Computed values

When the (100) surface of ZnTe [P42/mnm] (11.1 Å film) is calculated with HSE06, the mean distance to the nearest neighbour is 2.607 Å, the distance between the film's outermost nuclei is 8.809 Å and the shortest distance between two atoms is 2.549 Å.